First-principles data

HSE06 gives a single H atom trapped in an O vacancy in low-density amorphous InGaZnO4 (5.53 g cm⁻³) (mean over sites) (remark: a learned potential made the glass; not checked against measurements; leaves out levels buried in the valence band, so may be too shallow; some of its traps are shallow in r2SCAN, and may ionise in a larger cell) an ε_def − E_CBM (occupied Kohn-Sham level), q = -1 of -1.05 eV.